We ran TASK on In2WO4 (space group P-3m1, no. 164) and found that its calculated E_gap is 3.10 eV.
When Mg2ZnSb6 (space group I4122, no. 98) is calculated with HSE06 hybrid DFT, the calculated E_gap is 0.10 eV.
When InTa7O19 (space group P-6c2, no. 188) is calculated with HSE06 hybrid DFT, the calculated E_gap is 3.69 eV.
We ran G0W0 with spin-orbit coupling on SrBi2Ta2O9 (space group I4/mmm) and found that its calculated E_gap is 3.19 eV. Experimentally, SrBi2Ta2O9 (Cmc21) has a band gap of 3.94 eV (photoconductivity).
When Sr3La2Al2O7(O2)2 (space group C2/c, no. 15) is calculated with r2SCAN meta-GGA, the calculated E_gap is 3.95 eV.
We ran HSE06 hybrid DFT on TlCu2NbS4 (space group Ama2, no. 40) and found that its calculated E_gap is 2.64 eV.
When Ba2CdTe4 (space group Pc) is calculated with HSE06 hybrid DFT, the calculated E_gap is 0.06 eV.
When ScInS2 (space group R-3m, no. 166) is calculated with HSE06 hybrid DFT, the calculated E_gap is 0.83 eV.
We ran r2SCAN+U on CrTiNbO6 (space group P-421m, no. 113) and found that its calculated E_gap is 2.09 eV.
We ran r2SCAN meta-GGA on LiLuF4 (space group Pnma) and found that its calculated E_gap is 8.26 eV. Measurements on LiLuF4 (scheelite, I41/a) find a band gap of 10.4 eV (single crystal).
When LiSbO2 (space group C2/c, no. 15) is calculated with HSE06 hybrid DFT, the calculated E_gap is 3.82 eV.
When Pb2TeF2 (space group I4/mmm, no. 139) is calculated with r2SCANh, the calculated E_gap is 1.02 eV.
When KNaRuOsO6 (space group R-3) is calculated with HSE06 hybrid DFT, the calculated E_gap is 1.42 eV.
When BaTiV2O6 (space group Cmc21, no. 36) is calculated with r2SCAN+U, the calculated E_gap is 1.25 eV.
When GaVO4 (space group P21/c, no. 14) is calculated with HSE06 hybrid DFT, the calculated E_gap is 5.07 eV.
When In4AsP3 (space group Amm2) is calculated with r2SCAN+rVV10, the calculated E_gap is 0.77 eV.
When Hg3Ga2S2Cl4 (space group C2/m) is calculated with HSEsol, the calculated E_gap is 3.22 eV.
When K2UO4 (space group I4/mmm, no. 139) is calculated with HSE06 hybrid DFT, the calculated E_gap is 3.98 eV.
When BaNi3Ge2 (space group P63/mmc, no. 194) is calculated with r2SCAN meta-GGA, the calculated E_gap is 0.00 eV.
When GeSbSe (space group Pnna, no. 52) is calculated with TASK, the calculated E_gap is 1.87 eV.
We ran HSE06 hybrid DFT on TiSe3O8 (space group Ia-3, no. 206) and found that its calculated E_gap is 3.99 eV.
When Mg4HgCd2ZnSb16 (space group P1, no. 1) is calculated with HSE06 hybrid DFT, the calculated E_gap is 0.83 eV.
We ran HSE06 hybrid DFT on Ba2Ga2GeP2N8 (space group Pmn21) and found that its calculated E_gap is 3.84 eV.
When NaNbO2 (space group P63/mmc, no. 194) is calculated with r2SCAN meta-GGA, the calculated E_gap is 1.73 eV.
We ran HSE06 hybrid DFT on Mg11CdO12 (space group P-3m1, no. 164) and found that its calculated E_gap is 4.21 eV.
When ilmenite CdSnO3 is calculated with HSE06+D3, the calculated E_gap is 2.97 eV. As measured, it has a band gap of 3.07 eV (ilmenite).
When Ta4PtP (space group P4/mcc) is calculated with r2SCAN meta-GGA, the calculated E_gap is 0.00 eV.
When Zn3Ru8Te19 (space group Pmn21, no. 31) is calculated with HSE06 hybrid DFT, the calculated E_gap is 1.13 eV.
When HfTa2O7 (space group Pnna, no. 52) is calculated with HSE06 hybrid DFT, the calculated E_gap is 4.51 eV.
When RaLuAcTiO6 (space group F-43m, no. 216) is calculated with PBE0, the calculated E_gap is 5.29 eV.
We ran HSE06 hybrid DFT on HgGe22P6H6 (space group R-3) and found that its calculated E_gap is 1.97 eV.
When HgCdZn2S4 (space group I-42m, no. 121) is calculated with an optimally tuned hybrid with spin-orbit coupling, the calculated E_gap is 2.45 eV.